We ran ωB97M-V//ωB97X-D3(BJ) on gaseous ReF2 (name: rhenium difluoride) and found that its energy change of the cation on relaxation from the neutral geometry is -0.83 eV and its energy of the optimised anion relative to the vertically formed anion is -0.03 eV.

When gaseous AlCl(OSiMe3) (name: chloro(trimethylsiloxo)aluminium) is calculated with ωB97M-V//ωB97X-D3(BJ), the cation relaxation energy (E_rearranged − E_neutral geometry) is -1.69 eV and the energy of the optimised anion relative to the vertically formed anion is -0.56 eV.

We ran ωB97M-V//ωB97X-D3(BJ) on gaseous HfHF (name: fluorohydridohafnium) (remark: spin-contaminated) and found that its energy change of the cation on relaxation from the neutral geometry is -0.25 eV and its energy of the optimised anion relative to the vertically formed anion is -0.04 eV.

We ran ωB97M-V//ωB97X-D3(BJ) on gaseous SnH3(OSiMe3) (name: trihydrido(trimethylsiloxo)tin) and found that its energy change of the cation on relaxation from the neutral geometry is -0.82 eV.

We ran ωB97M-V//ωB97X-D3(BJ) on gaseous Zr(OiPr)2 (name: diisopropoxozirconium) (remark: a ground state's spin is unsure; spin-contaminated) and found that its energy change of the cation on relaxation from the neutral geometry is -0.21 eV and its energy of the optimised anion relative to the vertically formed anion is -0.37 eV.

When gaseous Si(O)H (name: hydridooxosilicon) is calculated with ωB97M-V//ωB97X-D3(BJ), the cation relaxation energy (E_rearranged − E_neutral geometry) is -3.85 eV and the energy of the optimised anion relative to the vertically formed anion is -0.23 eV.

When gaseous PtBr2 (name: platinum dibromide) is calculated with ωB97M-V//ωB97X-D3(BJ) (remark: a ground state's spin is unsure), the energy change of the cation on relaxation from the neutral geometry is -0.03 eV.

We ran ωB97M-V//ωB97X-D3(BJ) on gaseous MoO2FCl (name: chlorofluorodioxomolybdenum) and found that its energy change of the cation on relaxation from the neutral geometry is -0.35 eV and its energy of the optimised anion relative to the vertically formed anion is -0.78 eV.

We ran ωB97M-V//ωB97X-D3(BJ) on gaseous MgCl(NMe2) (name: chloro(dimethylamido)magnesium) and found that its energy change of the cation on relaxation from the neutral geometry is -0.23 eV and its energy of the optimised anion relative to the vertically formed anion is -0.56 eV.

When gaseous GaH2F (name: fluorodihydridogallium) is calculated with ωB97M-V//ωB97X-D3(BJ), the cation relaxation energy (E_rearranged − E_neutral geometry) is -2.48 eV.

We ran ωB97M-V//ωB97X-D3(BJ) on gaseous ScCl3(C2H4) (name: trichloro(ethylene)scandium) and found that its cation relaxation energy (E_rearranged − E_neutral geometry) is -0.91 eV and its energy of the optimised anion relative to the vertically formed anion is -0.79 eV.

When gaseous RhMe(CO)3 (name: tricarbonyl(methyl)rhodium) is calculated with ωB97M-V//ωB97X-D3(BJ), the energy change of the cation on relaxation from the neutral geometry is -0.30 eV and the energy of the optimised anion relative to the vertically formed anion is -0.12 eV.